Simulation summary

When Ti_Al at the Σ5 (310)[001] STGB of CsCl-type RuAl (one solute atom per 0.84 nm²) is calculated with r2SCAN (remark: not checked against measurements), the E_seg at the most stable segregation site, relative to a substitutional site in bulk RuAl (negative if bound) is 0.12 eV.